Calculated properties

Compound, Case, Functional, Remark, Lower limit of the common logarithm of the W(110)-to-Si₃N₄ uptake-rate ratio at 150 °C, Lower limit of the common logarithm of the W(110)-to-Si₃N₄ uptake-rate ratio at 250 °C, Lower limit of the common logarithm of the W(110)-to-Si₃N₄ uptake-rate ratio at 350 °C, "Maximum log10 ratio of uptake rates, W(110) over Si₃N₄, at 150 °C (upper bound)", "Maximum log10 ratio of uptake rates, W(110) over Si₃N₄, at 250 °C (upper bound)", "Maximum log10 ratio of uptake rates, W(110) over Si₃N₄, at 350 °C (upper bound)"
bare W(110) versus amorphous Si3N4 with 4.3 NH2 and 4.3 NH per nm², "initial uptake of HfCl4 after the inhibitor p-toluidine (100 Pa; a full layer wherever it stays), precursor at 10 Pa", transition-state theory on rev-vdW-DF2//r2SCAN+rVV10 (no better than guessing on published processes), "this method missed its lab check on sticking probabilities; first steps on ideal surfaces, not a film's selectivity; one patch of a glass that a learned potential made; the limits are for a further step that takes 1 s or no time; the slab has a lower form; this approach missed its lab check on selectivity; uptake on Si3N4 may be too high", -12.0, -11.1, -10.1, -5.4, -5.4, -5.3